[DFT (PBEsol)] orthorhombic LiLa2AuO2TeS in Pmm2, no. 25, 1:1 superlattice: average distance between S and its 4 nearest neighbours = 2.518 Å